Crystal	Symmetry	Case	observed	Method	Remark	Result
La$_4$N$_2$SSe$_2$	C2/m	-	-	PET-OMat-S (machine-learned potential)	without LO-TO splitting	ω$_{max}$(Γ) 550 cm^-1
Ge$_7$S$_3$SeTe$_3$	P1	copper replacing germanium (Cu$_{\mathrm{Ge}}$) (next to 1 S and 2 Se), substitution level 1/14	-	HSE06	doubtful: it includes the strain energy of another functional's geometry	substitutional energy -0.25 eV
Ti$_5$WGe$_2$Si$_2$(100) surface	Cmmm	thickness t = 5.3 Å	-	r²SCAN+SOC	-	surface energy σ 1.90 J/m^2
CdAs$_2$(110) surface	Pna2$_1$	thickness t = 9.9 Å	-	SCAN	-	E$_{vac}$ − E$_{CBM}$ 3.60 eV
L21 UNi$_2$In(110) surface	-	thickness t = 6.8 Å	-	PBEsol	-	surface energy σ 1.46 J/m^2
SrPdF$_6$	R$\bar{3}$	neutral interstitial hydrogen atom (H$_{\mathrm{i}}$), 32-atom supercell, elemental reference states	-	r²SCAN+D3(BJ)-ATM	doubtful: it includes the strain energy of another functional's geometry	ΔE$_f$ -1.05 eV
Li$_2$CaGe	Fm$\bar{3}$m	cadmium replacing lithium (Cd$_{\mathrm{Li}}$), substitution level 1/32	-	PBEsol	-	N(E) within ~0.4 eV of E$_F$ 0.150 states/eV per atom
Zn$_7$Al	I4/mmm	-	-	PBEsol	-	N(E) within ~0.2 eV of E$_F$ 0.296 states/eV per atom
Ag$_3$PO$_4$	R3c	-	-	r2SCAN	-	lattice parameter a 8.511 Å; length of lattice vector c 10.46 Å
Al5As2Sb3	Cm	-	-	GW (G₀W₀@HSE06)	-	theoretical electronic band gap 1.68 eV
Sn$_2$Se$_3$	R$\bar{3}$c	-	-	PBEsol	-	N(E) within ~0.2 eV of E$_F$ 0.626 states/eV per atom
Si$_7$C$_3$	I$\bar{4}$m2	neutral missing carbon atom (v$_{\mathrm{C}}$) (site 2 of 2), 50-atom cell, C-rich growth conditions	-	HSE06	doubtful: it includes the strain energy of another functional's geometry	ΔE$_f$ 3.97 eV
Rb$_2$KMnF$_6$	I4/m	oxygen replacing fluorine (O$_{\mathrm{F}}$) (4-fold site), substitution level 1/18	-	HSE06	-	lattice parameter a 6.183 Å; length of lattice vector c 9.177 Å; average distance from the impurity site to its closest neighbour 1.678 Å; relative change in volume per atom -0.967 %
SrAl	-	(11-20) film, ≈9 Å thick, Al → Sn substitution at the outermost Al sites	-	PBEsol	-	average distance from each atom to its closest neighbor 2.994 Å; thickness between the outermost atoms 7.230 Å; separation between a replacement atom and the closest atom in the rest of the thin film 2.750 Å
Ti2Si3Ge	C2	-	-	vdW-DF2	-	theoretical electronic band gap 0.00 eV
CoIrSi4	P4/mmm	neutral Co interstitial, 24-atom cell, from the pure elements	-	r2SCAN	-	ΔE$_f$ 0.14 eV
V$_8$AlGe$_2$(001) surface	C2/m	thickness t = 11.2 Å	-	PBEsol	-	magnetic moment 0.09 μB per atom
TiSn$_2$TaSe$_8$	C2/m	neutral interstitial tin (Sn$_{\mathrm{i}}$), 24-atom supercell, elemental reference states	-	rVV10	-	ΔE$_f$ 0.72 eV
CaB2N4H16	C2/m	Si substituting for B, 1 in 6	-	r²SCAN+D3(BJ)	-	theoretical widest band gap in the vicinity of the Fermi level 4.126 eV; theoretical ε(lowest unoccupied) − ε(highest occupied) 1.255 eV
Hf$_3$VFe$_8$	R3m	neutral vanadium on the hafnium site (next to 12 Fe and 4 Hf), 36-atom supercell, elemental reference states	-	PBEsol	doubtful	ΔE$_f$ 1.03 eV
orthorhombic Cu$_2$ZnSiS$_4$	-	scandium replacing zinc (Sc$_{\mathrm{Zn}}$), substitution level 1/4	undoped Cu2ZnSiS4 (orthorhombic, wurtzite-derived, Pmn21): band gap 3.25 eV	HSE06	-	theoretical widest band gap in the vicinity of the Fermi level 1.664 eV; theoretical ε(lowest unoccupied) − ε(highest occupied) 0.909 eV; total magnetization of the cell 1 Bohr magnetons; maximum local spin moment 0.601 Bohr magnetons
Cs$_2$VF$_4$	I4/mmm	-	-	PBEsol	not the ground state	theoretical electronic band gap 0.57 eV
BaSrPdAl	R3m	-	-	PBEsol	-	N(E) within ~0.2 eV of E$_F$ 0.945 states/eV per atom; ⟨v$_F$⟩ 3.206 10⁵ m/s; arithmetic mean of the Voigt and Reuss shear moduli 4.08 GPa; E$_{Hill}$ 11.48 GPa; stiffness matrix element C11 35.97 GPa; stiffness matrix element C12 31.41 GPa
Ir$_4$AlIn$_2$Sn$_3$	P2/m	-	-	PBEsol+SOC	doubtful: it includes the strain energy of another functional's geometry	enthalpy of formation -0.26 eV atom⁻¹